Compound  Symmetry  Functional  Remark  Electron effective mass [electron masses]
magnesium hexafluorotitanate  Fm-3m, #225  r2SCAN+D3(BJ)  doubtful  6.24
SrSb2O4  C2/m, #12  r2SCAN+D3(BJ)  -  0.98
HgPb3Se2Te2  R-3m, #166  HSE03  -  0.17
Ga4Te3SSe2  Cm  GGA-PBEsol  -  0.34
Al3Zn3Sb2AsSe3  Cm, #8  GGA-PBEsol  -  0.10
Cd2CaK2Te4  C2/m, #12  GGA-PBEsol  -  0.19
Hf2SnS2Se4  C2, #5  mTASK  -  0.47
Sr2Cu2SSeF2  P4mm  EV93  -  0.37
CaSr2Ba2O5  Cm, #8  HSE06  doubtful  0.53
BiRhTi  F-43m, #216  LDA  -  0.63
ScPS2  Cm, #8  GGA-PBEsol  -  0.44
Ag2HSeI  P21/m, #11  GGA-PBEsol  -  0.17
Sr4ZnO5  I4/mmm  PBEsol+D3(BJ)  -  0.42
SnIn2TeO8  Cmmm, #65  rev-vdW-DF2  -  0.17
Zr6Sr5BaO18  P-6m2, #187  r²SCAN  -  0.66
Cd2CaC3N6  C2/m, #12  GGA-PBEsol  doubtful: it relaxed to a cell whose proportions differ from the given one's by over 8%  0.72